Crystal  Space group  Theory  Remark  Result
Hg1 Pb1 Se5 Sn3  Cm  r2SCAN  doubtful: the cell and its end members may not have kept one structure  energy of mixing ΔE_mix (reference states: Sn4HgSe5 and Pb4HgSe5, both in space group C2/m) -2.074 meV/atom
Al2 Ir1 La1  Cmcm  EV93  -  D(E) averaged from about 0.2 eV below to about 0.2 eV above E_F 0.697 states/eV per atom